{"compound": "BaNd2Ti3O10", "space_group": "P21/m", "method": "BLYP", "remark": "of the electrons alone, at long wavelengths", "refractive index": 2.29, "birefringence": 0.129}